Computed values

Compound; Space group; System; Functional; Remark; Indium-115 isotropic HFC constant [MHz]; b(¹¹⁵In) (A∥ = a + 2b) [MHz]
bixbyite indium(III) oxide; -; Ga_In-F_i complex, charge 0, spin 1/2, on the In site with 6 O at a mean 2.18 Å, about C1 symmetry, nucleus: In with 6 O at 2.13 to 2.24 Å, 4.47 Å from the atom with the most spin; HSE06; the isotropic part lacks core polarization; -25.3; 2.39
zinc-blende InP; F-43m; Si on P's site, charge 0, spin 1/2, about Cs symmetry, nucleus: In with 1 Si at 2.55 Å and 3 P at 2.57 Å, 2.55 Å from the atom with the most spin; PBEsol on HSE06 geometries; "sensitive to the k-mesh; rough, as it's sensitive to the k-mesh; the isotropic part lacks core polarization"; -43.5; -1.00